1. LiTl₂CuSiTe₄ (Ima2, no. 46), non-spin-polarized: r²SCAN+rVV10 ρ 6.40 g/cm³, atomisation energy per atom 3.14 eV atom⁻¹